r2SCAN predicts that RhNb4Ti4 in I4/mmm, #139 has a L* (CIELAB colour) of 82, an a* of 2, a b* value of 4 and a colour coordinate C* (CIELAB) of 4.

r2SCAN gives Al3RhY2LaSi2 in Amm2, #38 a L* (CIELAB colour) of 77, an a* of -1, a b* value of 0.00 and a colour coordinate C* (CIELAB) of 1.

r2SCAN+rVV10 predicts that BiLa4Sb2N2 in C2/m, #12 has a L* (CIELAB colour) of 69, an a* of -3, a b* value of 3 and a colour coordinate C* (CIELAB) of 4.

r2SCAN gives SnGa in Cmcm, #63 a L* (CIELAB colour) of 94, an a* of -1, a b* value of -1 and a colour coordinate C* (CIELAB) of 1.

r2SCAN predicts that AlGa2Nb in I4/mmm, #139 has a L* (CIELAB colour) of 77, an a* of 1, a b* value of -2 and a colour coordinate C* (CIELAB) of 2.

r2SCAN gives AgCu2Pd in Fm-3m, #225 a L* (CIELAB colour) of 82, an a* of 0.00, a b* value of 5 and a colour coordinate C* (CIELAB) of 5.

r2SCAN gives Al3WZr2 in R-3m, #166 a L* (CIELAB colour) of 75, an a* of 5, a b* value of 0.00 and a colour coordinate C* (CIELAB) of 5.

r2SCAN predicts that RhTi2Si2 in C2/m, #12 has a L* (CIELAB colour) of 78, an a* of 0.00, a b* value of 2 and a colour coordinate C* (CIELAB) of 2.

r2SCAN predicts that VRhIr2 in Cmcm has a L* (CIELAB colour) of 86, an a* of -1, a b* value of -2 and a colour coordinate C* (CIELAB) of 2.

r2SCAN gives SnPdY in P-62m, #189 a L* (CIELAB colour) of 71, an a* of 2, a b* value of -2 and a colour coordinate C* (CIELAB) of 3.

r2SCAN gives Al2Pt3Rh in Pmc2_1, #26 a L* (CIELAB colour) of 81, an a* of 0.00, a b* value of 4 and a colour coordinate C* (CIELAB) of 4.

r2SCAN predicts that La2Au4SnBi in P-3m1 has a L* (CIELAB colour) of 75, an a* of 7, a b* value of 0.00 and a colour coordinate C* (CIELAB) of 7.

r2SCAN gives Ti3CrRh2 in Cmmm a L* (CIELAB colour) of 83, an a* of -1, a b* value of 9 and a colour coordinate C* (CIELAB) of 9.

r2SCAN predicts that PtBiBa2O6 in Fm-3m, #225 has a L* (CIELAB colour) of 57, an a* of -3, a b* value of -10 and a colour coordinate C* (CIELAB) of 10.

r2SCAN predicts that AgZr4Hf in P4/mmm, #123 has a L* (CIELAB colour) of 81, an a* of 1, a b* value of 5 and a colour coordinate C* (CIELAB) of 5.

r2SCAN predicts that InZrPt2 in P6_3/mmc, #194 has a L* (CIELAB colour) of 72, an a* of -8, a b* value of -6 and a colour coordinate C* (CIELAB) of 10.

r2SCAN gives Nb2Pd2Pt in Immm a L* (CIELAB colour) of 78, an a* of 2, a b* value of 1 and a colour coordinate C* (CIELAB) of 2.

r2SCAN predicts that MoNbTa4 in C2/m, #12 has a L* (CIELAB colour) of 75, an a* of 2, a b* value of -1 and a colour coordinate C* (CIELAB) of 3.

r2SCAN predicts that Al2In2Sr3 in C2/m, #12 has a L* (CIELAB colour) of 77, an a* of 0.00, a b* value of 3 and a colour coordinate C* (CIELAB) of 3.

r2SCAN gives BaIn4Ga in Cmcm a L* (CIELAB colour) of 87, an a* of 1, a b* value of 1 and a colour coordinate C* (CIELAB) of 2.

r2SCAN predicts that Ba2Au3P in Pmm2 has a L* (CIELAB colour) of 67, an a* of -2, a b* value of -6 and a colour coordinate C* (CIELAB) of 7.

r2SCAN predicts that Sn2AuPd9 in P4/mmm, #123 has a L* (CIELAB colour) of 82, an a* of 2, a b* value of 3 and a colour coordinate C* (CIELAB) of 4.

r2SCAN+rVV10 gives In2CaSb2 in P6_3/mmc, #194 a L* (CIELAB colour) of 75, an a* of -1, a b* value of -5 and a colour coordinate C* (CIELAB) of 5.

r2SCAN gives Zn3CoZr2 in R-3m, #166 a L* (CIELAB colour) of 78, an a* of 2, a b* value of 6 and a colour coordinate C* (CIELAB) of 6.

r2SCAN predicts that ZrHf2Sc2 in R-3m, #166 has a L* (CIELAB colour) of 77, an a* of 1, a b* value of 6 and a colour coordinate C* (CIELAB) of 6.

r2SCAN gives ZnPtTi2 in I4/mmm, #139 a L* (CIELAB colour) of 75, an a* of 4, a b* value of 1 and a colour coordinate C* (CIELAB) of 4.

r2SCAN gives ZrScNS in R3m, #160 a L* (CIELAB colour) of 74, an a* of -2, a b* value of 9 and a colour coordinate C* (CIELAB) of 9.

r2SCAN predicts that PtSc2B6 in Pbam, #55 has a L* (CIELAB colour) of 72, an a* of -2, a b* value of 0.00 and a colour coordinate C* (CIELAB) of 2.

r2SCAN gives SnZrAu2 in I4/mmm, #139 a L* (CIELAB colour) of 83, an a* of -2, a b* value of 3 and a colour coordinate C* (CIELAB) of 3.

r2SCAN predicts that Ga2PdNb in P4/mmm, #123 has a L* (CIELAB colour) of 78, an a* of -1, a b* value of 4 and a colour coordinate C* (CIELAB) of 4.

r2SCAN predicts that Ga3Mg13 in Amm2, #38 has a L* (CIELAB colour) of 94, an a* of 0.00, a b* value of 0.00 and a colour coordinate C* (CIELAB) of 0.00.

r2SCAN+rVV10 predicts that Bi3PbIn4 in I4/mcm, #140 has a L* (CIELAB colour) of 92, an a* of -1, a b* value of 1 and a colour coordinate C* (CIELAB) of 1.